Simulation summary

Crystal  Space group  Theory  Remark  Excess enthalpy over a mechanical mixture of Cmcm InSb and Cmcm AlSb [meV per atom]
AlInSb$_{2}$  Amm2, #38  PET-OMAD-S (machine-learned potential)  doubtful: the cell and its end members may not have kept one structure  21.69